formula; symmetry; system; functional; remark; result
Pb4S3Se; R-3m; -2.4% uniaxial strain along [0001], other dimensions held; PBE0; -; calculated bandgap energy 1.23 eV
Ni3Cu3Si2; R-3m; -; PET-OMat-S (machine-learned potential); -; "elastic stiffness c11 277.6 GPa; elastic stiffness c12 144.7 GPa; elastic stiffness c13 111.4 GPa; elastic stiffness c33 282.0 GPa; elastic stiffness c44 29.41 GPa"
L12 Pt3Mn; -; spins alternating (001) planes; DFT (PBEsol); -; calculated bandgap energy 0.00 eV
Cu2SnPAs; P4mm; -; DFT (PBE); doubtful; mean density of states in a window of roughly ±0.2 eV centred on E_F 0.336 states/eV per atom